DFT results

| crystal | space group | system | functional | remark | result |
|---|---|---|---|---|---|
| VW4C3 | I4/mcm | - | PET-OMAD-S (machine-learned potential) | - | lowest optical-branch frequency at the BZ center (negative for an imaginary mode) -371.3 cm^-1 |
| gold bismuth selenide (Au3BiSe4) | I-42m, #121 | - | DFT (PBEsol) | - | average DOS within approximately ±0.2 eV of the Fermi level 0.598 states/eV per atom |
| CsBrF2 | R-3m | - | SOGGA | without LO-TO splitting | highest optical phonon frequency at Γ 457 cm^-1 |
| O | P42/mnm, #136 | P = 3 GPa | HSE06+D3 | doubtful: two programs disagree under rVV10 | unit cell dimension a 4.182 Å; mean nearest-neighbour (NN) spacing 1.207 Å; minimum distance from O to its nearest neighbors 1.207 Å; longest O–neighbour distance in the first coordination sphere 1.207 Å; ΔV/V_0 -25.46 % |
| Ge2H6O2S | Cmcm, #63 | - | rVV10 | - | mean atomic volume 13.7 Å³ per atom |
| intermetallic Ca2MnRh3 | R-3m, #166 | - | DFT (r2SCAN) | - | magnetic moment 0.00 μ_B/atom |
| gadolinium cobalt germanide (GdCo2Ge2) | I4/mmm, #139 | shear strain of +3% between the [001] and [100] directions | DFT (r2SCAN) | doubtful | magnetic moment 0.00 μ_B/atom |
| MgIn2SiN4 | I-42m, #121 | - | hybrid DFT (HSE06) | - | mean atomic volume 12.9 Å³ per atom |
| NdCu2GeP | I4mm, #107 | - | MS-B86bl | - | mean atomic volume 16.5 Å³ per atom |
| silver indium antimonide (AgIn3Sb3) | I4mm, #107 | P = 3 GPa | PET-MAD-S 1.6 (machine-learned potential) | doubtful: it relaxed to a cell whose proportions differ from the given one's by over 8% | mean atomic volume 24.1 Å³ per atom |
| copper tin molybdenum sulfide (Cu6SnMoS8) | F-43m, #216 | P = 2 GPa | hybrid DFT (HSE06) | - | effective mass of electrons 2.02 mₑ |
| intermetallic Ag4Ga | I-42m, #121 | - | r2SCAN+D4 | - | average DOS within approximately ±0.2 eV of the Fermi level 0.412 states/eV per atom |
| vanadium platinum selenide (VPt2Se6) | P-3m1, #164 | at the lattice parameters of VPt2S6 | DFT-LDA | - | magnetic moment 0.12 μ_B/atom |
| intermetallic MoCr4Ga | F-43m, #216 | - | PET-OMat-S (machine-learned potential) | - | longitudinal sound velocity v_l (polycrystalline) 6.417 km s⁻¹; polycrystalline transverse sound velocity 3.174 km s⁻¹; θ_D from elastic constants 452.5 K |
| intermetallic CoAg4Cu3 | P3m1, #156 | +1.5% equibiaxial strain in (10-10) | EAM (force field) | - | mean atomic volume 14.9 Å³ per atom |
| barium strontium calcium sulfide (BaSrCa2S8) | P422, #89 | - | DFT (PBEsol) | doubtful: two programs disagree under PBEsol | effective mass of electrons 0.55 mₑ |
| intermetallic Pd2FeCo | Imm2, #44 | - | SOGGA | - | magnetic moment 1.34 μ_B/atom |
| intermetallic Ag7In | Fmmm, #69 | - | hybrid DFT (HSE06) | - | mean atomic volume 18.2 Å³ per atom |
| cesium tantalum niobium sulfide (Cs6TaNbS8) | P-43m, #215 | - | DFT (PBEsol) | - | lowest optical-branch frequency at the BZ center (negative for an imaginary mode) -31.08 cm^-1; onset energy of strong light absorption (abs. coeff. 10/μm) 2.886 eV; reflectance at 589 nm 16.69 %; refractive index at 589 nm 2.381; extinction coefficient at 589 nm 0.000; refractive index at 193 nm 2.107 |
| cesium yttrium hydride (CsY2H7) | Cmmm, #65 | - | hybrid DFT (HSE06) | - | calculated direct band gap 3.502 eV |
| intermetallic PtCo2Ni2Al5 | R3m, #160 | - | PET-OMat-S (machine-learned potential) | - | c44 45.39 GPa; Poisson's ratio from the Hill-averaged bulk and shear moduli 0.374; longitudinal sound velocity v_l (polycrystalline) 5.467 km s⁻¹; polycrystalline transverse sound velocity 2.454 km s⁻¹; θ_D from elastic constants 355.1 K |
| C7H8Cl2O4 | C2 | at 4 GPa | r2SCAN0 | - | calculated direct band gap 6.285 eV |
| intermetallic Ta7Ni | I4/mmm, #139 | at the lattice parameters of V7Ni | DFT (PBEsol) | - | average DOS within approximately ±0.2 eV of the Fermi level 0.583 states/eV per atom |
| CaNb2In4 | I4/mmm | - | OFR2 | - | average DOS within approximately ±0.2 eV of the Fermi level 0.627 states/eV per atom |